Calculated properties

Within r2SCAN+rVV10, the etch step (*Ge)2(*GeH)GeH + F2(g) → (*Ge)(*GeH)GeHF + *GeF (F2 breaking the Ge-Ge back bond) on (2×1)-reconstructed Ge(100) surface with each dimer atom capped by a single H (cell area 1.28 nm²) is found to have a product Ge–F bond length (shorter of the two newly formed bonds) of 1.76 angstrom and a length of the longer of the two newly formed Ge-F bonds in the product of 1.80 angstrom.